{"formula": "FrNiVF6", "sg": "Imma", "xc": "HSE06", "calculated bandgap energy [eV]": 3.7}